According to DFT-r2SCAN, CaBe2Si2 in I4/mmm (without spin polarization) has a formation energy of -0.26 eV per atom. According to DFT-r2SCAN, Au4TlIn4 in I422 has a formation energy of -0.14 eV per atom.